First-principles data

[r²SCAN] MnIrAs (F-43m, No. 216): formation energy = -0.36 eV per atom
[a learned potential, at 300 K with vibrations, on a structure that the potential relaxed and DFT didn't] MgWN2 (R3m): MLIP atomic volume at 300 K with phonon contributions = 9.80 Å^3/atom
[r²SCAN] WB2O5 (P21/c): density = 7.40 g/cm³, decomposition energy (negative if stable) = 248 meV per atom, cohesive energy = 6.42 eV per atom
[PBEsol] cubic tetranickel nitride: shear modulus G = 72 GPa, modulus of elasticity in tension = 196 GPa
[r²SCAN] Cu2NiIn (C2/m, No. 12): density = 8.83 g/cm³, decomposition energy (negative if stable) = 16 meV per atom, cohesive energy = 3.81 eV per atom, DOS at the Fermi level = 0.37 per eV per atom
[r²SCAN] GeP2 (germanium diphosphide) (Pbam, No. 55): volume per atom = 22.6 Å^3/atom
[r²SCAN] Ti2VCoZnSi (P4/nmm, No. 129): density = 6.02 g/cm³, decomposition energy (negative if stable) = 115 meV per atom, cohesive energy = 4.57 eV per atom, DOS at the Fermi level = 0.29 per eV per atom
[r2SCAN+U] HoCr2O5 (P-1, No. 2): density = 6.53 g/cm³, decomposition energy (negative if stable) = 81 meV per atom
[r²SCAN] WMn2B4 (Immm, No. 71): shear modulus G = 210 GPa, modulus of elasticity in tension = 502 GPa
[r2SCAN+U] Zn2FeScO5 (Pm, No. 6): volume per atom = 11.6 Å^3/atom
[r²SCAN] Sr2ZnSiS5 (Cc, No. 9): formation energy = -1.55 eV per atom
[r2SCAN+rVV10] AlHTe (P3m1, No. 156): formation energy = -0.27 eV per atom
[r²SCAN] Li7Au3Bi6 (I-43d): theoretical band gap E_g = 0.00 eV
[r2SCAN+U] ZnNiRuO4 (Imma, No. 74): volume per atom = 10.8 Å^3/atom
[r2SCAN+rVV10] vacancy-ordered double perovskite Cs2SnBr6 (Fm-3m), (211) surface: surface energy σ = 0.23 J m-2
[r2SCAN+rVV10] KNaBi4V2O12 (P1): theoretical lowest direct bandgap = 3.06 eV
[r²SCAN] Bi2UO6 (bismuth uranate) (P-3m1, No. 164): density = 9.99 g/cm³, decomposition energy (negative if stable) = 22 meV per atom, cohesive energy = 5.21 eV per atom
[r2SCAN+rVV10] InAsO4 (indium orthoarsenate) (Cmcm, No. 63), spin polarization neglected: volume per atom = 12.8 Å^3/atom
[G0W0@HSE06 with spin-orbit coupling] BaPb2 (P-3m1, No. 164), start: HSE06: class margin from G₀W₀ quasiparticle energies = 0.12 eV, E_inv (G0W0, negative for inverted bands) = -2.81 eV, lasting inversion energy from one-shot GW = -0.12 eV
[r2SCAN+rVV10] ScSbS3 (Pnma): volume per atom = 23.9 Å^3/atom
[r2SCAN+rVV10] WCu3As4 (P-6m2, No. 187): net spin moment = 0.00 Bohr magnetons per atom
[r2SCAN+U] Sr3MnAsF5 (R-3m): theoretical lowest direct bandgap = 1.24 eV
[HSE06] ordered AlTa0.25Nb0.75O4 (P2, No. 3): theoretical band gap E_g = 4.26 eV
[r2SCAN+rVV10] GeSiN2S (R-3m, No. 166): net spin moment = 0.00 Bohr magnetons per atom
[r2SCAN+rVV10] AlSiNSeF2 (Pm, No. 6): theoretical lowest direct bandgap = 2.68 eV
[r2SCAN+rVV10] AlAsO4 (aluminum orthoarsenate) (I-4, No. 82), (1 1 2) surface: surface energy σ = 1.33 J m-2
[r²SCAN] Co6RhPd (Fm-3m, No. 225): shear modulus G = 87 GPa, modulus of elasticity in tension = 228 GPa
[r²SCAN] Li4InO2 (P-3m1, No. 164): volume per atom = 13.0 Å^3/atom
[r2SCANh] Na3PbSe (R-3m): volume per atom = 28.3 Å^3/atom
[r²SCAN] LaYRhAl4Si2 (Amm2, No. 38): net spin moment = 0.00 Bohr magnetons per atom
[r²SCAN] Mg3B20 (R3m, No. 160): volume per atom = 8.6 Å^3/atom
[HSE06] CaSc2O4 (calcium scandium oxide) (Cmcm, No. 63): theoretical lowest direct bandgap = 4.69 eV